Simulation summary

At the SevenNet-0+D3(BJ) (machine-learned potential) level, GaAlO3 [#146] shows an energy of formation of -2.53 eV/atom.

According to DFT-PBEsol, ScNbO4 [#115] has an energy of formation of -3.06 eV/atom.

At the DFT-r2SCAN level, ordered Sn2Si0.5Ge0.5As4 [#6] shows an energy of formation of 0.14 eV/atom.

According to DFT-r2SCAN, GaCu2 [I4/mmm] has an energy of formation of -0.07 eV/atom.

At the DFT-PBEsol level, SnGeSi2O8 [Pm] (remark: doubtful: it includes the strain energy of another functional's geometry) shows an energy of formation of -2.20 eV/atom.

According to DFT-PBEsol, LiBiHf2O6 [#121] has an energy of formation of -2.71 eV/atom.

At the SevenNet-l3i5 (machine-learned potential) level, MgSnZn2O4 [P3m1] shows an energy of formation of -1.57 eV/atom.

According to DFT-PBE, Ta2NbP3 [#174] (remark: doubtful: it includes the strain energy of another functional's geometry) has an energy of formation of -0.40 eV/atom.

According to DFT-PBEsol, CeMg2Si2-type BaPd2As2 has an energy of formation of -0.76 eV/atom.

According to vdW-DF-C09, WVO4 [#187] has an energy of formation of -2.29 eV/atom.

At the DFT-PBE level, InGa2N3 [#8] (remark: doubtful: it includes the strain energy of another functional's geometry) shows an energy of formation of -0.22 eV/atom.

At the PET-OMAD-S (machine-learned potential) level, ReB2-type RuB2 shows an energy of formation of -0.30 eV/atom.

According to DFT-PBE, SnSi2O6 [C222] has an energy of formation of -2.28 eV/atom.

According to DFT-PBEsol, NiIn3 [Immm] has an energy of formation of -0.05 eV/atom.

At the DFT (LDA) level, K2TaNbO6 [R3m] (remark: doubtful: it includes the strain energy of another functional's geometry) shows an energy of formation of -2.96 eV/atom.

According to PET-OMat-S (machine-learned potential), Ga4As3Bi [#25] has an energy of formation of -0.20 eV/atom.

According to DFT-PBEsol, La6AlSb [#123] has an energy of formation of -0.43 eV/atom.

At the r²SCAN+rVV10 level, 1T-TiSSe [P3m1] (remark: doubtful: it includes the strain energy of another functional's geometry) shows an energy of formation of -1.44 eV/atom.

At the DFT-PBEsol level, MoTiSi2 [#166] shows an energy of formation of -0.18 eV/atom.

According to DFT (LDA), Fe2Co3PtNi2 [#47] (remark: doubtful: it includes the strain energy of another functional's geometry) has an energy of formation of -0.05 eV/atom.

At the DFT-PBEsol level, TaCo2Al [P4/mmm] shows an energy of formation of -0.36 eV/atom.

At the DFT-PBE level, Au2ZnGeS4 [#121] (remark: doubtful: it includes the strain energy of another functional's geometry) shows an energy of formation of -0.20 eV/atom.

According to SevenNet-l3i5 (machine-learned potential), TiWN2 [P3m1] has an energy of formation of -0.78 eV/atom.

At the PET-OMat-S (machine-learned potential) level, CuSn3 [P63/mmc] shows an energy of formation of 0.15 eV/atom.

Measurements on SiC (phase not stated) find a formation enthalpy of -65.3 kJ/mol (298 K). At the PET-MAD-S 1.6 (machine-learned potential) level, 21R-SiC shows an energy of formation of -0.34 eV/atom.

At the LAK level, C3Si5 [#156] shows an energy of formation of 0.73 eV/atom.

According to PET-OMat-S (machine-learned potential), Ta3S4 [#12] has an energy of formation of -0.94 eV/atom.

At the PET-OMat-S (machine-learned potential) level, Na3Li2Cl5 [C2/m] shows an energy of formation of -1.94 eV/atom.

According to DFT (LDA), TiWC [#156] (remark: doubtful: it includes the strain energy of another functional's geometry) has an energy of formation of -0.50 eV/atom.

At the RPBE level, ZrNb3Si4 [#25] (remark: doubtful: it includes the strain energy of another functional's geometry) shows an energy of formation of -0.35 eV/atom.

Experimentally, Ga2O3 (C2/m) has a formation enthalpy of -1089 kJ/mol, or -2.257 eV/atom (298.15 K). According to DFT-PBEsol, corundum-type Ga2O3 has an energy of formation of -1.93 eV/atom.

At the DFT-PBE level, WTaSi4 [Cmmm] shows an energy of formation of -0.37 eV/atom.